First-principles data

With RPBE//rev-vdW-DF2, we obtain for H adatom on Ru(0001) precovered with 3.9 CN per nm² (1.02 nm² of surface per periodic cell) (remark: the same calculation in rev-vdW-DF2 missed its lab check on clean surfaces) a formation energy (against H2(g)) of -0.32 eV and a change in adsorption energy from the clean surface (positive if weaker) of 0.15 eV.